DFT (PBEsol) predicts that CoNi3Si8 in Cmmm has a DOS within ~0.4 eV of EF of 0.204 states/eV per atom.
DFT (r2SCAN) gives Ta2Nb3CN4 in P3m1 a DOS within ~0.4 eV of EF of 0.279 states/eV per atom.
DFT (LDA) predicts that HfWO4 in P4/mmm has a DOS within ~0.4 eV of EF of 0.644 states/eV per atom.
DFT (PBEsol) predicts that the Zn_In defect in InCu3O2 in R-3m (substitution level 1/4) has a DOS within ~0.4 eV of EF of 0.173 states/eV per atom.